According to DFT-r2SCAN, Nb5Ni4P4 (space group I4/m) has a total e–ph coupling constant of 0.28, a share of the total EPC constant due to the three lowest-frequency phonon branches of 11 %, a SC transition temperature (Tc) of 0.00 K, an anisotropic superconducting transition temperature of 0.00 K, a γ (with electron-phonon mass enhancement) of 16 mJ/(K² mol of formula units) and a D(EF) including both spins of 0.41 per eV per atom.